Computed values

third transition state (TS3) in the aqueous H$_{2}$O$_{2}$ oxidation of the Ga-P bond of the Ga(OH)$_{2}$(H$_{2}$O)-PH$_{2}$ cluster model of GaP, 3 further explicit waters, etchant at 1 mol/L, multistep oxidation; at this point: P-O forms, Ga-P breaks, O-O breaks and H transfer by ωB97M-V/SMD//B3LYP-D4 (remark: probably too high, as this functional overestimates saddles with a long O-O bond) => Ga-P Wiberg bond order (bond to the leaving group) 0.22, intrinsic atomic orbital charge on the central Ga 1.31 e, intrinsic atomic orbital charge on the leaving P 0.37 e